DFT results

When F(O)-Zr(La) in A-lanthana (charge -1, spin 1/2, on the O site with 6 La at a mean 2.73 Å, about C1 symmetry, nucleus: F with 5 La at 2.61 to 2.93 Å and 2 O at 2.94 to 2.98 Å, part of the defect, 2.77 Å from the atom with the most spin) is calculated with PBEsol on HSE06 geometries (remark: the cell is far too small for this state; in a test radical the isotropic part was over 25% off the all-electron value), the ¹⁹F isotropic hfc constant is 5.43 MHz and the anisotropic hf coupling A_aniso of ¹⁹F (A∥ = A_iso + 2A_aniso) is 0.66 MHz.
We ran PBEsol on HSE06 geometries on F(O)-F(O) in α-quartz germania (charge -1, spin 1/2, about C1 symmetry, nucleus: F with 1 Ge at 1.83 Å, part of the defect, 1.83 Å from the atom with the most spin) (remark: this charge is never the stable one; in a test radical the isotropic part was over 25% off the all-electron value) and found that its ¹⁹F isotropic hfc constant is -24.8 MHz and its anisotropic hf coupling A_aniso of ¹⁹F (A∥ = A_iso + 2A_aniso) is 23.0 MHz.
When F(O)-P(Si) in zircon-type ZrSiO4 (charge +1, spin 1/2, about Cs symmetry, nucleus: F with 2 Zr at 2.09 to 2.23 Å and 1 O at 2.40 Å, part of the defect, 2.65 Å from the atom with the most spin) is calculated with r²SCAN on HSE06 geometries (remark: this charge is never the stable one; in a test radical the isotropic part was over 25% off the all-electron value), the ¹⁹F isotropic hfc constant is -0.04 MHz and the anisotropic hf coupling A_aniso of ¹⁹F (A∥ = A_iso + 2A_aniso) is 2.31 MHz.
We ran DD-PBE0 on HSE06 geometries on F(O)-P(Si) in hafnon (hafnium silicate) (charge -1, spin 1/2, about C1 symmetry, nucleus: F with 2 Hf at 2.06 to 2.21 Å and 1 O at 2.36 Å, part of the defect, 2.65 Å from the atom with the most spin) (remark: this charge is never the stable one) and found that its ¹⁹F isotropic hfc constant is 185 MHz, its anisotropic hf coupling A_aniso of ¹⁹F (A∥ = A_iso + 2A_aniso) is 18.7 MHz and its N↑ − N↓ in the atom's Voronoi cell is 0.030 electrons.
When F(O)-F(O) in ordered Hf0.5Zr0.5O2 in Pc (polar orthorhombic phase, Hf and Zr in alternate (001) planes, charge -1, spin 1/2, on the O site with 1 Hf and 2 Zr at a mean 2.11 Å and the O site with 1 Hf and 2 Zr at a mean 2.11 Å, about C1 symmetry, nucleus: F with 1 Hf at 2.11 Å and 2 Zr at 2.14 to 2.32 Å, part of the defect, 2.32 Å from the atom with the most spin) is calculated with PBEsol on HSE06 geometries (remark: this charge is never the stable one; in a test radical the isotropic part was over 25% off the all-electron value), the ¹⁹F isotropic hfc constant is 30.6 MHz and the anisotropic hf coupling A_aniso of ¹⁹F (A∥ = A_iso + 2A_aniso) is 19.8 MHz.